AuPdZr$_{2}$ (Pmc2$_{1}$, orthorhombic) by r2SCAN meta-GGA -> density of states at the Fermi level with spin-orbit coupling 0.93 per eV per atom
SnPd$_{3}$Sr$_{4}$ (Pmm2, orthorhombic) by r2SCAN meta-GGA -> density of states at the Fermi level with spin-orbit coupling 0.54 per eV per atom
SnMgBa (P4/nmm, tetragonal) by r2SCAN meta-GGA -> density of states at the Fermi level with spin-orbit coupling 0.07 per eV per atom
ZrTiSbAs (P-3m1) by r2SCAN meta-GGA -> density of states at the Fermi level with spin-orbit coupling 0.35 per eV per atom